Simulation summary

Calculations on CTe<sub>2</sub> (Pa-3, #205) (under 1.5 GPa) with PET-OMat-S+D3(BJ) (machine-learned potential) yield a minimum optical phonon frequency ω<sub>min</sub> at the Γ point (imaginary modes negative) of 14.46 cm^-1.

Calculations on CuAgZnSiSTe<sub>3</sub> (P1, #1) (under biaxial strain of +0.8% in the (001) plane) with DFT-PBEsol yield a minimum optical phonon frequency ω<sub>min</sub> at the Γ point (imaginary modes negative) of 41.44 cm^-1.

With DFT-PBEsol, we obtain for beta-MoB<sub>2</sub> (R-3m, #166) (under 2.5 GPa) a minimum optical phonon frequency ω<sub>min</sub> at the Γ point (imaginary modes negative) of 196.1 cm^-1.

With DFT (r2SCAN), we obtain for Sr<sub>2</sub>AlO<sub>3</sub>H (I4mm, #107) (under 6 GPa) a minimum optical phonon frequency ω<sub>min</sub> at the Γ point (imaginary modes negative) of 142.3 cm^-1, an average ε<sub>∞</sub> of 3.575, a long-wavelength index of refraction (isotropic average) of 1.891 and a linear birefringence (e-ray index minus o-ray index) of 0.029.